Computed values

* O vacancy with 2 added H atoms near the amorphous HfO2/amorphous SiO2 interface, a-HfO2 side of interface 1, d = 5.5 Å: r²SCAN (remark: one site in one model; the passivant doesn't stay bonded at the defect; this method missed its lab check) O–H interatomic distance, q = +4 0.966 Å, harmonic-approximation O-H stretch wavenumber ν̃ at q = +4 3748 cm⁻¹, anharmonic oxygen-hydrogen stretching wavenumber, charge +4 3576 cm⁻¹, harmonic vibrational frequency of the O-D stretch, charge +4 2729 cm⁻¹, anharmonic O–D stretching-mode wavenumber (q = +4) 2636 cm⁻¹